{"formula": "YZr2Co3Sb2Te", "sg": "P3m1", "xc": "HSE06", "computed band gap [eV]": 1.48}
{"formula": "trigonal Al2Co4O9", "sg": "P-3c1", "case": "start: r²SCAN", "xc": "G₀W₀@r2SCAN", "least direct gap by G0W0 from r2SCAN [eV]": 2.23, "excess of the least direct gap over the band gap by G0W0 from r2SCAN [eV]": 0.04}
{"formula": "monoclinic Ca2O2Cl2", "sg": "C2/m", "case": "element: O, hole: whole", "xc": "r2SCAN, with a whole hole", "first inflection of the O K edge with a whole hole [eV]": 531.2, "first peak of the O K edge with a whole hole [eV]": 531.5, "cross-section at the first peak of the O K edge with a whole hole [Mb]": 3.500, "tallest peak of the O K edge with a whole hole [eV]": 531.5}
{"formula": "cubic Ni4MgDyH6", "sg": "F-43m", "xc": "Meep, on r2SCAN", "wire-grid extinction ratio at 193 nm [dB]": 23.3, "wire-grid transmittance at 193 nm [%]": 28}
{"formula": "MoO3", "sg": "R-3", "case": "(3-1-21) surface", "xc": "r2SCAN", "remark": "perhaps lowered by a distortion", "surface energy [J/m2]": 0.42}
{"formula": "rhombohedral Bi2SeS2", "sg": "R-3m", "xc": "Meep, on r2SCAN with the gap of HSE06", "wire-grid extinction ratio at 365 nm [dB]": 49.4, "wire-grid transmittance at 365 nm [%]": 57}
{"formula": "cubic NiCoFe2", "sg": "Fm-3m", "case": "compare: mixture", "xc": "LDA", "volume in LDA [Å³ per atom]": 10.58, "formation energy in LDA [eV per atom]": 0.174, "largest moment on an atom in LDA [μB]": 2.54}
{"formula": "rhombohedral TlLu2C", "sg": "R-3m", "xc": "r2SCAN", "net moment [μB/atom]": 0.00}
{"formula": "Cu3GeSe4", "sg": "I-42m", "xc": "r2SCAN", "logarithmic mean energy of the phonons that couple in r2SCAN [meV]": 12.0, "product of λ and the phonons' mean square energy [meV²]": 73}
{"formula": "ScVC2", "sg": "P63/mmc", "case": "spin-orbit: if heavy", "xc": "r2SCAN", "phonon-limited resistivity at 300 K along the best direction in r2SCAN, with any correction for spin-orbit coupling [μΩ cm]": 10.30, "ratio of the highest to the lowest resistivity by direction in r2SCAN, with any correction for spin-orbit coupling": 1.88, "phonon-limited resistivity at 77 K by Ziman's formula in r2SCAN, with any correction for spin-orbit coupling [μΩ cm]": 0.42, "rise of the phonon-limited resistivity with temperature at 300 K [% per K]": 0.531, "Drude lifetime of the electrons at 300 K in r2SCAN, with any correction for spin-orbit coupling [fs]": 19.9, "plasma energy in r2SCAN, with any correction for spin-orbit coupling [eV]": 4.49}
{"formula": "NaLi3Be2F8", "sg": "Ima2", "xc": "r2SCAN", "volume [Å³/atom]": 9.7}
{"formula": "(10-10) hexagonal Be4Co3B2 surface", "sg": "P-62m", "case": "spin-paired calculation", "xc": "r2SCAN", "surface energy [J/m2]": 2.50}
{"formula": "rhombohedral SnIn3O6", "sg": "R3", "xc": "r2SCAN", "resistivity at 300 K of a square wire 8 nm wide in r2SCAN [μΩ cm]": 85.6}
{"formula": "rhombohedral ZrBa4O6", "sg": "R-3c", "xc": "r2SCAN with independent particles and HSE06's gap, where absorption reaches 1 per μm", "photon energy at which absorption reaches 1 per μm [eV]": 4.79}
{"formula": "Mg2AlB6", "sg": "P6/mmm", "xc": "r2SCAN", "shear modulus [GPa]": 133, "Young's modulus [GPa]": 317}
{"formula": "trigonal Be2ScC2", "sg": "P-3m1", "xc": "optB86b-vdW", "energy of formation [eV/atom]": -0.36}